First-principles data

## the reaction Ru(cymene)(chd)* → Ru(chd)* + cymene* on Ru(0001) precovered with 3.8 NH per nm², 1.59 nm² cell, chd: 1,3-cyclohexadiene, cymene: p-cymene
r²SCAN+rVV10//rev-vdW-DF2 results
remark: the same calculation in rev-vdW-DF2 missed its lab check on clean surfaces' barriers; any barrier to entering the layer is left out; DFT didn't follow the whole path; the saddle is mainly another motion than the bond's breaking
E_TS − E(gas-phase reactant): -0.40 eV

## the reaction SiH(CH3)3* → Si(CH3)3* + H* on Mo(110) precovered with 5.3 Br per nm², 1.12 nm² cell
r²SCAN+rVV10//rev-vdW-DF2 results
remark: the same calculation in rev-vdW-DF2 missed its lab check on clean surfaces' barriers; the layer rearranges into a higher form than its reference, and a lower one may exist; any barrier to entering the layer is left out
E_TS − E(gas-phase reactant): -0.44 eV

## Si3H8(ads) → SiH3SiH2SiH2(ads) + H(ads) on MoSi2(112) (tetragonal, Si termination, Cl precoverage 8.1 nm⁻²), supercell area of 1.24 nm²
optB88-vdW//rev-vdW-DF2 results
remark: the same calculation in rev-vdW-DF2 missed its lab check on clean surfaces' barriers; the layer has a lower arrangement that the search missed; the surface itself rearranges; the layer rearranges into a higher form than its reference, and a lower one may exist; may include a further rebuilding of the surface
E_TS − E(gas-phase reactant): 1.11 eV

## reaction Ir(EtCp)(cod)* → Ir(cyclo[C(CHCH3)CHCHCHCH])(cod)* + H* on Ir(111) precovered with 3.7 CO per nm², 1.61 nm² cell, cod: 1,5-cyclooctadiene
RPBE//rev-vdW-DF2 results
remark: any barrier to entering the layer is left out
E_TS − E(gas-phase reactant): 1.44 eV